Simulation summary

A surface Si atom (bonded to 3 Si, and to C of the adsorbate; 0.5 Å below the adsorbate-free surface's top heavy atom) beside intact adsorbed Mo(CO)6 on clean Si(100)-p(2×2) with buckled dimers (surface concentration Γ = 0.85 nm⁻²) was studied in r²SCAN+rVV10 (remark: at best metastable, as a reacted form is lower), where its shortest bond length Si-Si equals 2.33 Å, its longest bond length Si-Si equals 2.34 Å and its bond length Si-C (to the adsorbate) equals 1.96 Å.